First-principles data

Ag4 Bi1 (C2/m), in the Ag4Sn lattice; PBEsol; bulk modulus 134 GPa
LiTiRhGe (F-43m); PBEsol; bulk modulus 157 GPa
Al1 F6 In2 (C2/m); PBEsol; bulk modulus 53 GPa
TlGaSSe (P3m1); rev-vdW-DF2; bulk modulus 27 GPa
B1 Ir4 Si1 (C2/m); MACE-MPA-0 (machine-learned potential); bulk modulus 244 GPa
Ir2 La1 Zn2 (I4/mmm); PBEsol; bulk modulus 133 GPa
Cr4 Mo1 Zn1 (F-43m); PET-OMat-S (machine-learned potential); bulk modulus 214 GPa
Co1 Ge1 Mo1 (Pnma); SevenNet-l3i5 (machine-learned potential); bulk modulus 208 GPa
NbPd2Al (P63/mmc); PET-OMAD-S (machine-learned potential); bulk modulus 174 GPa
Co1 Ir2 Pt1 Si5 (P3m1); PET-OMat-S (machine-learned potential); bulk modulus 163 GPa
Ca2 Cu1 P2 Pd1 (P-6m2); PET-OMAD-S (machine-learned potential); bulk modulus 81 GPa
Cd2 Cs1 P1 Rb1 Sb1 (P-3m1); PET-OMat-S (machine-learned potential); bulk modulus 22 GPa
Ba4Au2BiP (Pmmm); MACE-MPA-0 (machine-learned potential); bulk modulus 26 GPa
C4 Ti5 (I4/m); GFN1-xTB (tight binding); bulk modulus 240 GPa
PbCdSTe (R3m); MACE-MPA-0 (machine-learned potential); bulk modulus 46 GPa
Bi1 Hf1 (P213); PET-OMAD-S (machine-learned potential); bulk modulus 100 GPa
Ca1 F6 Mn1 (P312); PBEsol; bulk modulus 44 GPa
Bi1 Cu1 S2 Se1 Sr1 (Cmcm); PET-OMat-S (machine-learned potential); bulk modulus 44 GPa
Cd4 S1 Se2 Te1 (P4/mmm); r2SCAN; bulk modulus 65 GPa
Nb1 Ni3 (Pmmn); PBEsol; bulk modulus 235 GPa
As1 Cu1 Zn1 (P63mc); SevenNet-0 (machine-learned potential); bulk modulus 67 GPa
CsZn2I5 (C2); PBEsol; bulk modulus 8 GPa
Ag1 Cd1 Cu1 Se2 Si1 Te2 (Aem2); PET-OMat-S+D3(BJ) (machine-learned potential); bulk modulus 54 GPa
In1 Sc2 Ti1 (P4/mmm), in the Sc2ZrIn lattice; r2SCAN; bulk modulus 58 GPa